Simulation summary

- orthorhombic Ti₈CN₃ in #65, spin-orbit: if heavy: linear response in r2SCAN EPC constant λ (r2SCAN, SOC-corrected where applicable) 0.31